{"compound": "Ga₃Al₃As₃SbP₂", "space_group": "P31m", "method": "r²SCAN", "enthalpy of formation [eV/atom]": -0.50}